{"formula": "adsorbate-free Cu(110)", "case": "surface Cu atom (bonded to 7 Cu, and to Si of the adsorbate; 0.1 Å above the adsorbate-free surface's top heavy atom; one of 2 alike) beside the adsorbed product of the step SiMe3(NMe2) → SiMe3* + NMe2*, θ = 0.93 nm⁻²", "xc": "r2SCAN on r2SCAN+rVV10 geometries", "remark": "the product may have lower forms", "Bader charge of Cu (ground state) [e]": 0.04, "Bader charge of Cu (with the core hole, counting its charge) [e]": 0.53, "range of the initial-state Cu 2p3/2 shifts over the like atoms (highest less lowest) [eV]": 0.31}